Calculated properties

[HSE06 hybrid DFT] oxygen-vacancy–hydrogen complex near the amorphous SiO2/amorphous InGaZnO4 interface (model no. 2), 0.5 Å into the a-SiO2 from interface 2 (remark: one site in one model; the passivant doesn't stay bonded at the defect; its depth differs with its charge; this method missed its lab check): (+3/+1) charge transition level above the VBM of amorphous InGaZnO4 = 2.22 eV
[r2SCAN meta-GGA] Ga vacancy near the a-Al2O3/a-InGaZnO4 heterojunction, 0.4 Å into the a-InGaZnO4 from interface 1 (remark: one site in one model; one charge is only metastable; the glass itself may hold the carrier; the defect moves or rebonds away from this site; includes a wider rearrangement of the stack; the same calculation in HSE06 missed its lab check): (+3/+2) charge transition level above the VBM of amorphous InGaZnO4 = -0.18 eV, (+3/+1) charge transition level above the VBM of amorphous InGaZnO4 = -0.28 eV